Computed values

B3LYP-D4/C-PCM gives the second intermediate in the aqueous cleavage of the Hf-O bond of HfF3-OSi(OH)3 (a cluster model of a silicate of Hf) by HCl (3 further explicit waters, etchant at 1 mol/L, its parts already together, a path on which the metal first binds the new group; at this point: with the bond whole and a new group other than water on the metal) an internuclear distance of the scissile Hf–O bond to the leaving group of 2.280 Å, a d(Hf–Cl) of the new bond of 2.527 Å and a ∠(new bond, bond to LG) of 86 degrees.